First-principles data

MS-PBEl gives monoclinic N3 W1 Y1(010) surface (space group #12) (t_film = 5.3 Å) a theoretical Eg of 0.7 eV. DFT-PBEsol predicts that a tin atom occupying a tungsten lattice site in hexagonal Mn1 N2 W1 (space group #194) (site fraction 1/8) has an a-axis lattice constant of 2.840 Å, a lattice parameter c of 10.63 Å, a mean dopant–neighbour distance over the 6 closest atoms of 2.273 Å and a change in cell volume per atom of 1.191 %. hybrid DFT (HSE06) predicts that hexagonal Bi2 Co1 In6 (space group #189) (remark: doubtful: it includes the strain energy of another functional's geometry) has a ΔEf of 0.1 eV atom⁻¹. DFT (r2SCAN) gives the (110) surface of LaYRuPd (space group F-43m) (9.9 Å film) a theoretical Eg of 0.0 eV. HISS predicts that orthorhombic Pb2 S3 Sn1(010) surface (space group #59) (t_film = 18.6 Å) has an ionization potential (IP) of 4.6 eV. HSE06+D3(BJ) predicts that TiSn2Pt2Se10 (space group C2/m) has a theoretical Eg of 0.4 eV. HSE12 predicts that LaYMg4Cd2 (space group P4/mmm) has a volume per atom of 24 Å3/atom. hybrid DFT (HSE06) predicts that a neutral Mn vacancy in NaMnCl3 (space group R-3) (30-atom cell, from the pure elements) (remark: doubtful: it includes the strain energy of another functional's geometry) has a defect formation energy of 5.7 eV. hybrid DFT (HSE06) gives rhombohedral Ni3 Pd1(11-20) surface (space group #166) (t_film = 7.7 Å) a work function φ of 4.3 eV. PET-OMat-S (machine-learned potential) predicts that tetragonal Hf3 Te1 (space group #82) has a volume per atom of 22 Å3/atom. optB88-vdW gives a free-standing 2D crystal of monoclinic Mo1 S4 Te4 W3 (space group #8) (2 monolayers) a cleavage energy Ecl of 0.4 J m-2. DFT (LDA) gives monoclinic Br3 Cs1 Zn1(001) surface (space group #12) (t_film = 5.8 Å) a theoretical Eg of 4.2 eV. DFT-PBEsol gives a neutral platinum vacancy in hexagonal Ge1 Pt2 Y1 (space group #194) (32 atoms/cell) an average DOS within approximately ±0.4 eV of the Fermi level of 0.429 states/eV per atom. DFT (r2SCAN) gives a sheet of PtSnNb2S8 a work function φ of 5.9 eV. hybrid DFT (HSE06) predicts that rhombohedral Al2 La1 Y4 (space group #166) has an average DOS within approximately ±0.2 eV of the Fermi level of 0.650 states/eV per atom. DFT-PBEsol predicts that a neutral Ni vacancy (next to 2 Ge and 10 Ni) in Ni8Ge (space group I4/mmm) (27-atom cell) (remark: doubtful) has a total spin magnetic moment of the cell of 6.682 μ_B. DFT-PBEsol predicts that a neutral interstitial hydrogen atom in trigonal Cd1 Cl6 Sb1 Tl1 (space group #149) (27 atoms/cell) has a total spin magnetic moment of the cell of 1 μ_B and a highest spin moment of any atom of 0.345 μ_B. DFT (r2SCAN) gives a (110) film of HfPd2Sn (about 9 Å thick, with Ti for the outermost Hf) an average DOS within approximately ±0.2 eV of the Fermi level of 0.697 states/eV per atom. HSE06+D3(BJ) predicts that a free-standing 2D crystal of triclinic Mo4 Se10 Ta1 (space group #1) (2 monolayers) has a work function φ of 5.7 eV. DFT-PBEsol predicts that rhombohedral C3 Ge2 Sn3 (space group #160) has an excess enthalpy over a mechanical mixture of P-43m Sn3Ge5 and P-43m Sn3C5 of 63.01 meV/atom. In the lab, BaO (Fm-3m) shows a formation enthalpy of -548 kJ/mol (298.15 K). SevenNet-l3i5 (machine-learned potential) predicts that hexagonal BaO (barium monoxide) (space group #194) has a ΔEf of -2.5 eV atom⁻¹. DFT (r2SCAN) predicts that trigonal B2 C1 Co9 Sn3 (space group #164) has an average DOS within approximately ±0.4 eV of the Fermi level of 0.785 states/eV per atom. DFT (r2SCAN) predicts that hexagonal In2 Ir1 Mg4 Pd1(11-20) surface (space group #187) (t_film = 4.6 Å) has a work function φ of 3.8 eV. Experimentally, Al3 Mn1 (phase not stated) has a density of 3.896 g/cm³ (X-ray). DFT (r2SCAN) gives orthorhombic Al3 Mn1 (space group #69) an a-axis lattice constant of 5.320 Å, a cell length b of 5.323 Å, a lattice parameter c of 7.883 Å, a mass density of 4.043 g/cm³, an average nearest-neighbor distance of 2.660 Å and an average nearest-neighbor distance around Al (CN = 12) of 2.703 Å.